Calculations on InGa3SeS3 (space group No. 156) (uniaxial strain ε = -2% along [0001]) with optB88-vdW yield a strain energy E_s of 1.298 meV atom⁻¹ and a uniaxial stress (tension positive) of -0.893 GPa.
With SevenNet-l3i5+D3(BJ) (machine-learned potential), we obtain for ordered W0.5Mo0.5S2 (space group No. 160) (uniaxial strain ε = +3% along [11-20]) a strain energy E_s of 7.144 meV atom⁻¹ and a uniaxial stress (tension positive) of 4.383 GPa.
Calculations on ZnO (-1.5% (0001) biaxial strain) with Tersoff (force field) yield a strain energy E_s of 3.743 meV atom⁻¹ and a mean in-plane stress σ_∥ (positive = tensile) of -3.441 GPa.
Calculations on BiNb2Ge2Sb (space group P4mm) (-1.6% biaxial strain in the (100) plane) with PET-MAD-S 1.6 (machine-learned potential) yield a strain energy E_s of 6.400 meV atom⁻¹ and a mean in-plane stress σ_∥ (positive = tensile) of -3.362 GPa.
With PET-OMat-S (machine-learned potential), we obtain for Cu2Sb-type Mn2Sb (uniaxially strained by +3% along [001], zero transverse strain) a strain energy E_s of 7.673 meV atom⁻¹ and a uniaxial stress (tension positive) of 4.344 GPa.
With PET-OMAD-S (machine-learned potential), we obtain for Cu2CdSnTe4 (space group I-42m) (+1.2% biaxial strain in the (001) plane) a strain energy E_s of 1.199 meV atom⁻¹ and a mean in-plane stress σ_∥ (positive = tensile) of 0.552 GPa.
With r2SCAN+D4, we obtain for S (space group P3121) (+0.8% biaxial strain in the (11-20) plane) a strain energy E_s of 0.710 meV atom⁻¹ and a mean in-plane stress σ_∥ (positive = tensile) of 0.560 GPa.
Calculations on InZnSiN3 (space group No. 9) ((001) biaxial strain, ε_∥ = +2.4%, ε_⊥ = 0) with r²SCAN yield a strain energy E_s of 17.23 meV atom⁻¹ and a mean in-plane stress σ_∥ (positive = tensile) of 9.430 GPa.
Calculations on Hf3Zr2N5 (space group C2/m) (-3% uniaxial strain along [100]) with PET-MAD-S 1.6 (machine-learned potential) yield a strain energy E_s of 8.803 meV atom⁻¹ and a uniaxial stress (tension positive) of -7.906 GPa.
With r²SCAN, we obtain for pyrochlore Bi2Ru2O7 ((110) biaxial strain, ε_∥ = -1.5%, ε_⊥ = 0) a strain energy E_s of 8.895 meV atom⁻¹ and a mean in-plane stress σ_∥ (positive = tensile) of -7.398 GPa.
With WC, we obtain for antifluorite Li2S (space group Fm-3m) (-2% biaxial strain in the (001) plane) a strain energy E_s of 3.773 meV atom⁻¹ and a mean in-plane stress σ_∥ (positive = tensile) of -2.024 GPa.
Calculations on InGaPAs (space group No. 160) (uniaxial strain ε = +0.75% along [11-20]) with MACE-MPA-0 (machine-learned potential) yield a strain energy E_s of 0.336 meV atom⁻¹ and a uniaxial stress (tension positive) of 0.568 GPa.
With GGA-PBEsol, we obtain for Pb2SnS2Te (space group No. 71) (-4.5% (001) biaxial strain) a strain energy E_s of 36.09 meV atom⁻¹ and a mean in-plane stress σ_∥ (positive = tensile) of -4.173 GPa.
Calculations on MgZn3Cd2O6 (space group No. 8) (-1% (100) biaxial strain) with SevenNet-l3i5 (machine-learned potential) yield a strain energy E_s of 1.160 meV atom⁻¹ and a mean in-plane stress σ_∥ (positive = tensile) of -1.347 GPa.
Calculations on In2Ga2Al3P7 (space group No. 119) (uniaxially strained by -3% along [001], zero transverse strain) with SevenNet-l3i5 (machine-learned potential) yield a strain energy E_s of 6.872 meV atom⁻¹ and a uniaxial stress (tension positive) of -3.284 GPa.
Calculations on MoSn2 (space group No. 180) (+0.8% (0001) biaxial strain) with GGA-PBE yield a strain energy E_s of 1.737 meV atom⁻¹ and a mean in-plane stress σ_∥ (positive = tensile) of 1.729 GPa.